Computed values

Ba4TiAs4 (P-43n), gap: HSE06, wavelength: 589, thickness: 500 by r²SCAN+rVV10 with independent particles and HSE06's gap, where absorption reaches 1 per μm → photon energy at which the absorption coefficient reaches 1 μm⁻¹ 1.64 eV
SnMgRb2Te4 (#121), gap: HSE06, wavelength: 589, thickness: 500 by r²SCAN with independent particles and HSE06's gap, where absorption reaches 1 per μm (remark: by direct transitions alone, 0.66 eV above the indirect gap) → photon energy at which the absorption coefficient reaches 1 μm⁻¹ 2.47 eV
AlMgLiF6 (#150), gap: HSE06, wavelength: 589, thickness: 500 by r²SCAN with independent particles and HSE06's gap, where absorption reaches 1 per μm → photon energy at which the absorption coefficient reaches 1 μm⁻¹ 10.47 eV
CaMnGeO4 (Pnma), gap: HSE06, wavelength: 589, thickness: 500 by r²SCAN+U with independent particles and HSE06's gap, where absorption reaches 1 per μm (remark: 0.82 eV above the gap) → photon energy at which the absorption coefficient reaches 1 μm⁻¹ 4.27 eV
Al4Ge2O8(OH)F3 (Pc), gap: HSE06, wavelength: 589, thickness: 500 by r²SCAN with independent particles and HSE06's gap, where absorption reaches 1 per μm (remark: 0.32 eV above the gap) → photon energy at which the absorption coefficient reaches 1 μm⁻¹ 6.61 eV
pyrochlore Ti2Y2O7 (#227), gap: HSE06, wavelength: 589, thickness: 500 by r²SCAN with independent particles and HSE06's gap, where absorption reaches 1 per μm → photon energy at which the absorption coefficient reaches 1 μm⁻¹ 4.52 eV
Ba2CdTe3 (Pnma), gap: HSE06, wavelength: 589, thickness: 500 by r²SCAN+rVV10 with independent particles and HSE06's gap, where absorption reaches 1 per μm → photon energy at which the absorption coefficient reaches 1 μm⁻¹ 2.37 eV
K2CaH4 (I4/mmm), gap: HSE06, wavelength: 589, thickness: 500 by r²SCAN with independent particles and HSE06's gap, where absorption reaches 1 per μm (remark: by direct transitions alone, 0.08 eV above the indirect gap) → photon energy at which the absorption coefficient reaches 1 μm⁻¹ 4.64 eV